Calculated properties

the Wannier-Mott model (on r²SCAN's masses and permittivity) run on triclinic Sr3Ga3N5 [P-1] (remark: by the Wannier-Mott model) finished: calculated exciton binding energy Eb accounted for in the optical band gap = 0.07 eV
the Wannier-Mott model (on r²SCAN's masses and permittivity) run on tetragonal Ag2CdGeTe4 [I-4] (remark: by the Wannier-Mott model) finished: calculated exciton binding energy Eb accounted for in the optical band gap = 0.00 eV